formula & system & functional & mean in-plane stiffness (2D Young's modulus) [N/m] \\
\hline
MoTe$_{2}$ & free-standing 2D crystal & LDA & 92.38 \\